## rhombohedral ZnHfF6 [R-3]
r2SCAN meta-GGA results
volume: 14.5 Å³ per atom

## orthorhombic Sr3Ca2SnS6 [Cmcm]
r2SCAN meta-GGA results
volume: 25.7 Å³ per atom